Computed values

Task: estimate the r²SCAN+rVV10 with HSE06 band edges result for a Ga dopant on a Sb site in stibnite (Sb2S3) (on the 4c site with 5 S neighbours at a mean 2.70 Å) (remark: a lower state may be missing).
Answer: zero-phonon line energy E_ZPL for capture of a hole by the defect with charge -2 1.35 eV, reorganization energy for hole capture by the q = -2 defect 0.69 eV, ⟨ħω⟩ (h⁺ capture, initial q = -2) 17 meV, lower bound on the electron–phonon coupling strength (Huang–Rhys S) for hole capture at defect charge -2 39.4, classical NMP hole-capture barrier (initial charge state -2) 0.16 eV and luminescence band width at 300 K for capture of a hole by the defect with charge -2 0.45 eV